DFT results

With DFT-PBEsol, we obtain for TaAl (space group P63/mmc) an intrinsic resistivity at 300 K of 15 μΩ·cm. In the lab, TaAl (phase not stated) shows a resistivity of 27 μΩ cm.
Calculations on tetragonal cadmium cyanamide (space group I-4m2) with DFT-HSE06 yield a calculated energy gap of 3.2 eV.